{"formula": "wurtzite HgSe", "sg": "P6₃mc", "xc": "DFT (PBE)", "bulk elastic modulus [GPa]": 42, "experiment": "HgSe (zincblende, F-43m): bulk modulus = 50 GPa"}
{"formula": "rock-salt ScSe", "sg": "Fm-3m", "xc": "AM05", "bulk elastic modulus [GPa]": 90}